Calculated properties

HSE06 with spin–orbit coupling gives holes in Rb3ScF6 in Fm-3m (remark: The holes are so heavy that they may hop rather than move in bands, which the calculation assumes) a thermopower at 600 K for a doping level of 1e+18 cm⁻³ of 939 μV K⁻¹, a thermopower at 600 K for a doping level of 1e+19 cm⁻³ of 740 μV K⁻¹, a thermopower at 600 K for a doping level of 1e+20 cm⁻³ of 542 μV K⁻¹ and a thermopower at 600 K for a doping level of 1e+21 cm⁻³ of 344 μV K⁻¹.
HSE06 with spin–orbit coupling predicts that holes in InAl4Sb5 in Imm2 has a thermopower at 600 K for a doping level of 1e+18 cm⁻³ of 517 μV K⁻¹, a thermopower at 600 K for a doping level of 1e+19 cm⁻³ of 323 μV K⁻¹, a thermopower at 600 K for a doping level of 1e+20 cm⁻³ of 153 μV K⁻¹ and a thermopower at 600 K for a doping level of 1e+21 cm⁻³ of 46 μV K⁻¹.
r²SCAN with spin–orbit coupling gives electrons in K2Au2P2Se6 in C2/m a thermopower at 600 K for a doping level of 1e+18 cm⁻³ of -539 μV K⁻¹, a thermopower at 600 K for a doping level of 1e+19 cm⁻³ of -343 μV K⁻¹, a thermopower at 600 K for a doping level of 1e+20 cm⁻³ of -168 μV K⁻¹ and a thermopower at 600 K for a doping level of 1e+21 cm⁻³ of -53 μV K⁻¹.
r²SCAN with spin–orbit coupling predicts that holes in PrP5 in P2_1/m (remark: The undoped crystal's own electrons and holes change the coefficient by 10 μV/K or more up to 10¹⁸ per cm³ at 300 K, up to 10²⁰ at 600 K and up to 10²⁰ at 900 K, and the second set's often at heavier doping and lower temperature too. Those values, of which some even have their sign reversed, hang on the gap, and on giving electrons and holes the same relaxation time. r2SCAN usually makes a gap too narrow. In the DFT code and without spin-orbit coupling, HSE06 gives these bands a gap of 0.53 eV) has a thermopower at 600 K for a doping level of 1e+18 cm⁻³ of -36 μV K⁻¹, a thermopower at 600 K for a doping level of 1e+19 cm⁻³ of 71 μV K⁻¹, a thermopower at 600 K for a doping level of 1e+20 cm⁻³ of 199 μV K⁻¹ and a thermopower at 600 K for a doping level of 1e+21 cm⁻³ of 86 μV K⁻¹.